Simulation summary

| Formula | Symmetry | Case | measured | Theory | Result |
|---|---|---|---|---|---|
| Cu2CdSiSTe2Se | Cm, #8 | - | - | DFT-HSE06 | theoretical minimum direct energy gap 1.272 eV |
| TiMoSi | Fmmm, #69 | - | - | DFT-PBEsol | V/N 14.5 A^3/atom |
| HfZrCSi | Pmn21, #31 | - | - | DFT-PBEsol | bulk modulus K 73 GPa |
| Zr2TiCu | P4/mmm, #123 | - | - | DFT-r2SCAN | V/N 18.7 A^3/atom |
| CoNiCd2 | P4/mmm, #123 | - | - | DFT-HSE06 | bulk modulus K 124 GPa |
| WMo2STe3Se2 | Cm, #8 | +3% (001) biaxial strain | - | rVV10 | V/N 24.8 A^3/atom |
| MgZnO2 | Pmmn | - | Mg0.5Zn0.5O (alloy): band gap = 4.5 eV (film) | DFT (LDA) | theoretical band gap E_g 2.39 eV |
| Li2BaTiO4 | I-42m, #121 | - | - | TASK | hole effective mass m_h* harmonically averaged over directions 1.370 m_e |
| IrCu2Al | P2/m, #10 | - | - | PET-OMAD-S (machine-learned potential) | bulk modulus K 185 GPa |
| La2InAl | P4/mmm, #123 | - | - | SCAN+rVV10 | V/N 28.9 A^3/atom |
| magnesium sulfide | P42/mnm, #136 | - | - | WC | theoretical band gap E_g 3.16 eV |
| Si5C | I-4m2, #119 | +2.25% (001) biaxial strain | - | DFT-PBEsol | V/N 16.8 A^3/atom |
| NaNiCl3 | R-3, #148 | - | - | DFT-PBEsol | bulk modulus K 36 GPa |
| Sr2Ag2Al | Immm, #71 | - | - | PET-OMAD-S (machine-learned potential) | bulk modulus K 40 GPa |
| LuCoSi | P4/nmm, #129 | - | - | SevenNet-0 (machine-learned potential) | lowest zone-centre optic mode frequency (negative when imaginary) 86.27 cm^-1 |
| K2TeS2 | Cmc21, #36 | constrained to the Rb2TeS2 lattice | - | PET-OMat-S (machine-learned potential) | lowest zone-centre optic mode frequency (negative when imaginary) 10.96 cm^-1 |